DFT results

[DFT-HSE06] C₁₆H₁₈CuN₄O₁₂ (#2): calculated smallest direct gap = 3.32 eV
[r2SCAN+rVV10] C₁₁H₁₅N₃O₃ (#4): rigidity modulus = 4.2 GPa, Young's modulus = 11.3 GPa, Poisson's ratio = 0.34, ρ_calc = 1.43 g/cc, modulus of hydrostatic compression = 11.5 GPa, universal elastic anisotropy index = 4.9
[r2SCAN+rVV10] SrZnSnSe₄ (strontium zinc tin selenide) (#40): rigidity modulus = 19.9 GPa, Young's modulus = 50.5 GPa, Poisson's ratio = 0.27, ρ_calc = 4.99 g/cc, modulus of hydrostatic compression = 36.2 GPa, universal elastic anisotropy index = 0.41 [experiment: SrZnSnSe4 (orthorhombic): density 5.009 g/cm³ (X-ray density)]
[r2SCAN shifted to the HSE06 gap] K3GeF7 (P4/mbm): ordinary refractive index at 589 nm = 1.41, refractive index along the c axis at 589 nm = 1.42
[r2SCAN+rVV10] C₈H₄Br₆ (#14): ⟨V_Bader⟩(C) = 9.6 Å³, ⟨V_Bader⟩(H) = 5.4 Å³, ⟨V_Bader⟩(Br) = 33.2 Å³
[DFT-r2SCAN] Sc-Ti-Ir compound ScTi₂Ir₉ (#123): absorptive part of the interband relative permittivity at 3 eV = 31, absorptive part of the interband relative permittivity at 5 eV = 9.3
[DFT-r2SCAN] Mg-Pd-Au compound MgPdAu (#194): absorptive part of the interband relative permittivity at 3 eV = 7.7, absorptive part of the interband relative permittivity at 5 eV = 4.5
[DFT-r2SCAN] W₄BeB₃ (tungsten beryllium boride) (#25): E_form = -0.37 eV/atom
[r2SCAN+rVV10] UBr₄Cl (#2): E_form = -1.51 eV/atom
[DFT-r2SCAN] Hf3NbZn8 (P3m1): E_form = -0.26 eV/atom
[DFT-r2SCAN] Ca-Y-Zn compound Ca₂YZn₂ (#127): intensity reflection coefficient at 450 nm = 68 %, intensity reflection coefficient at 550 nm = 61 %, intensity reflection coefficient at 633 nm = 66 %, intensity reflection coefficient at 650 nm = 65 %
[DFT-HSE06] Co2Si (Pbcm): calculated energy gap = 0.00 eV [experiment: Co2Si (Pnma): band gap 0 eV (metallic, no gap)]
[DFT-r2SCAN] Sc-Ni-Cu compound ScNi₃Cu₂ (#191): spectral position of the reflectivity minimum = 450 nm, dip reflectance = 49 %
[r2SCAN+rVV10] FrAsH (#12): E_form = -0.38 eV/atom
[DFT-r2SCAN] Nb-Co-Ru compound NbCoRu (#194): plasma frequency = 4.23 eV, r.m.s. Fermi speed = 3.98 ×10⁵ m/s, bulk resistivity × electron mean free path = 12.3 ×10⁻¹⁶ Ω m², minimum unscreened plasma frequency = 4.00 eV, largest intraband plasma frequency = 4.65 eV, resistivity scaling figure of merit ρλ for the best axis = 11.1 ×10⁻¹⁶ Ω m²
[DFT-r2SCAN] Sr-Y-Zn compound SrYZn₄ (#191): ⟨V_Bader⟩(Sr) = 21.7 Å³, ⟨V_Bader⟩(Y) = 15.9 Å³, ⟨V_Bader⟩(Zn) = 24.1 Å³
[DFT-r2SCAN] Ni₂AuSe₃ (nickel gold selenide) (#164): real permittivity ε′ at 633 nm = -2.9, imaginary dielectric function ε2(633 nm) = 25
[DFT-r2SCAN] Cu₂MoO₄ (copper molybdenum oxide) (#70): effective hole mass along the crystallographic c axis = 5.3 m₀, hole effective mass along the b axis = 6.0 m₀, mh* along a = 9.1 m₀
[r2SCAN+rVV10] Pd₅BiSe₂ (palladium bismuth selenide) (#139): intensity reflection coefficient at 450 nm = 57 %, intensity reflection coefficient at 550 nm = 55 %, intensity reflection coefficient at 633 nm = 50 %, intensity reflection coefficient at 650 nm = 49 %
[DFT-r2SCAN] Ni₅InTe (nickel indium telluride) (#123): E_form = -0.02 eV/atom
[r2SCAN+U] Bi3MoO7 (C2): average Bader charge of Bi = 1.97 e, average Bader charge of Mo = 2.64 e, average Bader charge of O = -1.22 e
[r2SCAN+rVV10] SrCaMgSbAs (#36): energy offset between the first and second valence bands = 0.13 eV
[DFT-r2SCAN] NiInSb (nickel indium antimonide) (#216): plasma frequency = 5.16 eV, r.m.s. Fermi speed = 7.74 ×10⁵ m/s, bulk resistivity × electron mean free path = 14.8 ×10⁻¹⁶ Ω m²
[DFT-r2SCAN] Pd₅GaSb (palladium gallium antimonide) (#123): L* = 86, CIELAB a* (+ red, − green) = 0.00, b* = 6, C*ab = 6